{"formula": "rhombohedral Ga₂LuInO₆", "sg": "R3, rhombohedral", "xc": "HSEsol", "remark": "doubtful: it includes the strain energy of another functional's geometry", "energy of mixing from GaLuO3 and GaInO3 in the R3 structure [meV/atom]": 3.417}